DFT results

rev-vdW-DF2 on r²SCAN+rVV10 geometries predicts that one H atom on free-standing monolayer h-BN with an O-substituted single B vacancy (its 3 rim atoms replaced by O) (remark: r2SCAN+rVV10 missed the one such barrier measured; the atom probably desorbs more easily than it passes; partly strain, at r2SCAN+rVV10's lattice constant) has a barrier to pass through the sheet from where it lands of 0.90 eV.
r2SCAN meta-GGA gives an O atom (bonded to 3 In; 3.15 Å from the defect) at interstitial H (charge -1; as a hydroxyl; nearest metals In at 2.8 Å, In at 2.8 Å, In at 3.0 Å, In at 3.0 Å and In at 3.2 Å) in amorphous In-Ga oxide (In:Ga = 2:1) (remark: such values missed their lab check; a learned potential made the glass; metals trap two of the electrons, and in HSE06 such forms are almost never as stable as charge +1; includes a lasting rearrangement of the glass) a quadrupole coupling C_Q of ¹⁷O of 5.51 MHz and a field-gradient asymmetry η of 0.31.